We ran DFT-HSE06 on CuV3O8 in C2/m, monoclinic (ε_biax = +1% in the (010) plane) (remark: doubtful: the result may have an error that comes from the set-up or the analysis) and found that its net magnetic moment is 0.0 μB/atom.

We ran SCAN on VCrMnGe in F-43m, cubic (remark: doubtful) and found that its net magnetic moment is 0.5 μB/atom.

We ran AM05 on WMo2Co2 in I4mm and found that its net magnetic moment is 0.3 μB/atom.

We ran DFT-r2SCAN on WCo2Pt in I-4m2, tetragonal (alternating spin-up and spin-down (100) planes) and found that its net magnetic moment is 0.0 μB/atom.